DFT results

[G0W0 with spin-orbit coupling] NbSbO4 (space group Cc): calculated energy gap = 4.23 eV; vs measured: NbSbO4 (Pna21): band gap 3.12 eV (powder)